Crystal & Symmetry & Functional & Remark & Magnetic moment per atom [μ_B/atom] \\
\hline
Heusler YPd2Pb & Fm-3m & r2SCAN+rVV10 & - & 0.00 \\
Er2MgCu2 & P4/mbm & r²SCAN & 4f moments left out & 0.00 \\
Ag$_2$SbTeO$_7$ & Imma & r²SCAN & - & 0.11 \\
BaAu2 & P6/mmm & r²SCAN & - & 0.00 \\
SrYGa2 & Pmmn & GGA-PBE & - & 0.00 \\
Zn$_2$P$_2$S$_6$ & C2/m & r2SCAN+D4 & - & 0.00 \\
Sr$_2$BiI & R-3m & r2SCAN+rVV10 & - & 0.00 \\
KZr$_3$Se$_4$ & P-6m2 & r²SCAN & - & 0.06 \\